formula	space group	system	method	remark	Seebeck coefficient at 900 K (doping 1e+18 per cm³) [μV/K]	Seebeck coefficient at 900 K (doping 1e+19 per cm³) [μV/K]	Seebeck coefficient at 900 K (doping 1e+20 per cm³) [μV/K]	Seebeck coefficient at 900 K (doping 1e+21 per cm³) [μV/K]
zinc titanium oxide (Zn2Ti3O8)	No. 12	holes in the valence band	r2SCAN + spin-orbit coupling	-	816	618	419	222
ZnZrF6	Fm-3m	electrons	r2SCAN + spin-orbit coupling	The electrons are so heavy that they may hop rather than move in bands, which the calculation assumes	-922	-724	-525	-326